First-principles data

formula & system & method & remark & initial-state Ga 1s binding-energy shift (relative to its element's mean in the defect-free film) [eV] & initial-state Ga 1s binding-energy shift (relative to the same atom without the defect) [eV] \\
\hline
low-density amorphous InGaZnO4 (4.75 g/cm³) & Ga atom (bonded to 4 O; 3.15 Å from the defect) at an O vacancy holding one H (charge -1; as H on metal; the missing O was bonded to 3 In; nearest metals In at 2.0 Å, In at 2.2 Å, In at 2.3 Å, Ga at 3.2 Å and Zn at 3.6 Å) & DFT (r2SCAN) & not checked against measurements; a learned potential made the glass; it may ionize in a larger cell; metals trap two of the electrons, and in HSE06 such forms are almost never as stable as charge +1; without the cell's charged background, about 0.2 eV higher per unit of positive charge; with the core hole its sign may differ & -0.22 & -0.09 \\